Simulation summary

tetragonal In7As5Sb2 [I-4m2], Pb-for-In substitution (Pb_In) (site 4 of 4), 1 in 14
functional: r²SCAN
energy of substitution: 1.24 eV

cubic NaAg3TiTe4 (sodium silver titanium telluride) [P-43m], Mn-for-Ag substitution (Mn_Ag), 1 in 12
functional: r2SCAN+rVV10
energy of substitution: -0.26 eV

Y4O [Pm-3m], F substituting for O, 1 in 8
functional: HSE06
remark: doubtful: it includes the strain energy of another functional's geometry
energy of substitution: 0.42 eV

ε-TiO, Pd-for-Ti substitution (Pd_Ti) (6-fold site), 1 in 18
functional: vdW-DF2
remark: doubtful: it includes the strain energy of another functional's geometry
energy of substitution: 4.74 eV

tetragonal CuTi2Sb3 (copper titanium antimonide) [P-4m2], Sn-for-Sb substitution (Sn_Sb) (5-fold site), 1 in 12
functional: PBEsol
energy of substitution: 0.58 eV

cubic TaCo2Al intermetallic [Fm-3m], Sb-for-Co substitution (Sb_Co), 1 in 16
functional: r²SCAN
energy of substitution: 3.86 eV

MgHg3Se2Te2 [Pmm2], Ga substituting for Hg (next to 2 Se and 2 Te), 1 in 12
functional: r2SCAN+D4+SOC
remark: doubtful: it includes the strain energy of another functional's geometry
energy of substitution: -0.06 eV

Ti5Te4 [I4/m], Pt substituting for Ti (12-fold site), 1 in 15
functional: r2SCAN+rVV10
energy of substitution: -0.01 eV

trigonal Sn5Ge7 (tin germanide) [P3], Al-for-Sn substitution (Al_Sn) (next to 1 Ge and 3 Sn), 1 in 15
functional: r²SCAN
energy of substitution: 0.09 eV

monoclinic TiSn3S6Se2 [C2], Sb-for-Se substitution (Sb_Se), 1 in 4
functional: r2SCAN+SOC
remark: doubtful: it includes the strain energy of another functional's geometry
energy of substitution: 1.65 eV

tetragonal Y2CuGa intermetallic [P4/mmm], Hg-for-Ga substitution (Hg_Ga), 1 in 8
functional: PET-OMAD-S (machine-learned potential)
energy of substitution: 0.22 eV

MgMnIn4Se8 [R3m], S substituting for Se (next to 3 In and 1 Mg), 1 in 16
functional: r2SCAN+rVV10
remark: not the ground state; doubtful: it includes the strain energy of another functional's geometry
energy of substitution: -0.32 eV

orthorhombic Y2In3 intermetallic [Fdd2], Ga-for-In substitution (Ga_In) (11-fold site), 1 in 18
functional: N12
remark: doubtful: it includes the strain energy of another functional's geometry
energy of substitution: -0.24 eV

LaCuO3 [R-3c], Hf substituting for Cu, 1 in 8
functional: HSE06
remark: doubtful: the cells may differ in a second way, such as a distortion that only some of them made, so their differences needn't come from the stated change
energy of substitution: -11.03 eV

tetragonal Nb5Te4 (niobium telluride) [I4/m], P-for-Te substitution (P_Te), 1 in 12
functional: r2SCAN-L
remark: doubtful: it includes the strain energy of another functional's geometry
energy of substitution: -0.90 eV

monoclinic Hf5S4Se4Te2 [Cm], Sb-for-Se substitution (Sb_Se) (site 3 of 4), 1 in 8
functional: r2SCAN+D3(BJ)
energy of substitution: 2.71 eV

trigonal In3Al3P4As2 [P3m1], N-for-P substitution (N_P) (site 4 of 4), 1 in 12
functional: PBEsol
energy of substitution: 0.31 eV

rhombohedral LaYBi2 intermetallic [R-3m], P-for-Bi substitution (P_Bi), 1 in 14
functional: PBEsol
energy of substitution: -0.81 eV

hexagonal CaRh3GaGe (calcium rhodium gallium germanide) [P-6m2], Cu-for-Ga substitution (Cu_Ga), 1 in 6
functional: PBEsol
energy of substitution: 1.81 eV

Mg5ZnIn2 [C2/m], Cd substituting for In, 1 in 8
functional: r2SCAN+SOC
remark: doubtful: it includes the strain energy of another functional's geometry
energy of substitution: 0.06 eV

CuZnGaSe3 [Cm], In substituting for Zn, 1 in 6
functional: LDA
remark: doubtful: it includes the strain energy of another functional's geometry
energy of substitution: 1.23 eV

orthorhombic MnAl6 intermetallic [Cmcm], Pt-for-Mn substitution (Pt_Mn), 1 in 6
functional: LDA
remark: doubtful: it includes the strain energy of another functional's geometry
energy of substitution: -1.08 eV

tetragonal Rh2NiGa3 intermetallic [P4/mmm], Al-for-Ga substitution (Al_Ga) (14-fold site), 1 in 12
functional: r2SCAN+rVV10
energy of substitution: -0.72 eV

CuAu-type CuInS2, As-for-S substitution (As_S), 1 in 16
functional: PBEsol
energy of substitution: 1.38 eV

orthorhombic Ca5Hg3 intermetallic [Fmmm], In-for-Hg substitution (In_Hg) (9-fold site), 1 in 12
functional: AM05
remark: doubtful: it includes the strain energy of another functional's geometry
energy of substitution: 0.27 eV

tetragonal HfTiAl2 intermetallic [P4/mmm], Na-for-Hf substitution (Na_Hf), 1 in 8
functional: HSE06
energy of substitution: 2.29 eV

Ti2Sn [P63/mmc], Bi substituting for Ti (11-fold site), 1 in 24
functional: PBEsol
energy of substitution: 2.83 eV

HfZr2SnSe8 [P-3m1], V substituting for Hf, 1 in 4
functional: r²SCAN
remark: doubtful: it includes the strain energy of another functional's geometry
energy of substitution: 2.72 eV

La2TiIr4Ge3 [C222], Mn substituting for Ir (site 1 of 3), 1 in 12
functional: TM
remark: doubtful: it includes the strain energy of another functional's geometry
energy of substitution: 0.98 eV

tetragonal Nb3B2 (niobium boride) [P4/mbm], Sn-for-Nb substitution (Sn_Nb) (6-fold site), 1 in 18
functional: PET-MAD-S 1.6 (machine-learned potential)
energy of substitution: 3.47 eV

MgCdTe2 [P1], Hg substituting for Cd (site 1 of 2), 1 in 8
functional: PBEsol
energy of substitution: 0.52 eV

monoclinic WMoO4 (tungsten molybdenum oxide) [C2/m], In-for-Mo substitution (In_Mo), 1 in 6
functional: r2SCAN-L
remark: doubtful: it includes the strain energy of another functional's geometry
energy of substitution: 1.93 eV